LiBe2Ge2 in P4/nmm by DFT-PBE → formation energy per atom 0.01 eV/atom
In2PN in R3m by DFT-PBE → formation energy per atom 0.10 eV/atom
SnZnS2, 2D sheet, fixed SnZnSe2 cell by GLLB-SC → me* 0.19 m_e
Sn2SiGeO8 in Cmmm, pressure: 4 GPa by rigid-ion Morse (force field) → atomic volume 10.2 Å3/atom